{"compound": "ordered Na0.5Li0.5TiIrSn", "space_group": "P-4m2", "method": "DFT-LDA", "remark": "doubtful: it includes the strain energy of another functional's geometry", "alloy formation enthalpy from the F-43m parent compounds LiTiIrSn and NaTiIrSn [meV per atom]": 7.693}
{"compound": "indium aluminum arsenide In2AlAs3", "space_group": "P-3m1", "method": "MACE-MPA-0 (machine-learned potential)", "elastic stiffness constant C44 [GPa]": 33.92, "ν_H": 0.317, "polycrystalline longitudinal sound velocity [km/s]": 4.152, "isotropic aggregate V_S [km/s]": 2.150, "θ_D^el [K]": 256.7}